Simulation summary

| crystal | space group | system | method | remark | E_form [eV atom⁻¹] | measured |
|---|---|---|---|---|---|---|
| Pd2Pt2Cu | Cmcm | - | r²SCAN+rVV10 | doubtful: it includes the strain energy of another functional's geometry | -0.07 | - |
| ScSe5 | Cmcm | - | HSE06+D3(BJ) | doubtful: it includes the strain energy of another functional's geometry | -0.68 | - |
| Co6Ni2SiGe3 | P3m1 | - | r2SCAN | doubtful: it includes the strain energy of another functional's geometry | -0.09 | - |
| CsNaLiNiO2 | I-4m2 | - | PBEsol | - | -1.07 | - |
| MgPbSn2Te4 | Imma | Imma order with 46% unlike pairs | GAM | - | -0.20 | - |
| MnCrB8 | P2/m | - | LDA | doubtful: it includes the strain energy of another functional's geometry | -0.34 | - |
| Fe4Co3PdB4 | Amm2 | - | r2SCAN | - | -0.16 | - |
| Cd4ZnO5 | I4 | - | MACE-MPA-0 (machine-learned potential) | - | -1.19 | - |
| Pt3AlNi4 | Pmm2 | - | PBEsol | - | -0.26 | - |
| Na2CdSnCl6 | R3 | - | WC | - | -1.58 | - |
| CuSnSi2O6 | R-3 | - | MACE-MPA-0 (machine-learned potential) | doubtful: it includes the strain energy of another functional's geometry | -2.00 | - |
| TaPdNi2 | P4/mmm | - | LDA | doubtful: it includes the strain energy of another functional's geometry | -0.25 | - |
| Mg2HgZn2Se5 | R3m | - | r2SCAN | - | -0.95 | - |
| Hf3TiO8 | Cmmm | - | SevenNet-0 (machine-learned potential) | - | -3.34 | - |
| Na2MgZrSeS3 | P1 | - | HSE06 | - | -1.55 | - |
| YScSb | I4/mmm | - | N12 | - | -0.88 | - |
| Mg4CdHgTe6 | P1 | - | HSE06 | - | -0.83 | - |
| rock-salt SnS | Fm-3m | - | LDA | - | -0.53 | SnS (Pnma): formation enthalpy = -100 kJ/mol (298 K) |
| ScSiS3 | P-31m | - | LDA | - | -1.33 | - |
| LiRuO3 | P2_1/c | - | PBEsol | - | -1.23 | - |
| C3H5NS2 | P-1 | - | r²SCAN+D4 | doubtful: it includes the strain energy of another functional's geometry | -0.13 | - |
| Ta5B6 | Cmmm | - | PET-MAD-S 1.6 (machine-learned potential) | - | -0.86 | - |
| WAlO4 | C2/m | - | PBEsol | - | -2.58 | - |
| Nb5CrC3N3 | P3m1 | - | HSE06 | doubtful: it includes the strain energy of another functional's geometry | -0.57 | - |
| Co10CuNi | Cm | - | PET-OMat-S (machine-learned potential) | - | 0.03 | - |
| PdIn5 | P4/mmm | - | OFR2 | doubtful: it includes the strain energy of another functional's geometry | -0.22 | - |
| TaNb2Si6 | I212121 | I212121 order with 33% unlike pairs | PBEsol | - | -0.64 | - |
| C18H10I2O2S2 | P2_1/c | - | LDA | doubtful: it includes the strain energy of another functional's geometry | -0.08 | - |
| Ca3Al3Sn2VO14 | P321 | - | PBEsol | - | -2.56 | - |
| BaSrLi2Sb2 | P-3m1 | - | PET-MAD-S 1.6 (machine-learned potential) | - | -1.15 | - |
| LaCrB4 | Cmmm | - | r2SCAN | - | -0.45 | - |
| Ba2CuO2Cl2 | I4/mmm | - | r2SCAN | - | -2.36 | - |